Simulation summary

compound, symmetry, theory, result, experimental value
LuI3, "R-3, No. 148", r2SCAN+D4, mass density 5.52 g/cc; formation energy with respect to competing phases -344 meV atom⁻¹, density 5.68 g/cm³
TiCoOsGa, "F-43m, No. 216", r²SCAN, mass density 11.53 g/cc; formation energy with respect to competing phases 31 meV atom⁻¹; cohesion energy 5.56 eV atom⁻¹; electronic density of states at the Fermi level N(EF) 0.06 per eV per atom, -
LuVB4, "Cmmm, No. 65", r²SCAN, mass density 7.78 g/cc; formation energy with respect to competing phases -15 meV atom⁻¹; cohesion energy 6.42 eV atom⁻¹; electronic density of states at the Fermi level N(EF) 0.15 per eV per atom, -
RbPH2, "P2_1/m, No. 11", r²SCAN, mass density 2.14 g/cc; formation energy with respect to competing phases -50 meV atom⁻¹; cohesion energy 2.56 eV atom⁻¹, -
GeV2O6, Pnnm, r²SCAN, mass density 5.18 g/cc; cohesion energy 5.71 eV atom⁻¹, -
Sr2CoO3Cl, "P2_1/m, No. 11", r2SCAN+U, mass density 4.80 g/cc; formation energy with respect to competing phases -18 meV atom⁻¹, -
YAuSb, "P6_3/mmc, No. 194", r²SCAN, mass density 9.17 g/cc; formation energy with respect to competing phases 12 meV atom⁻¹; cohesion energy 4.35 eV atom⁻¹; electronic density of states at the Fermi level N(EF) 0.04 per eV per atom, -
Rb3VF5, "P4/mmm, No. 123", r2SCAN+U, mass density 4.00 g/cc; formation energy with respect to competing phases 4 meV atom⁻¹, -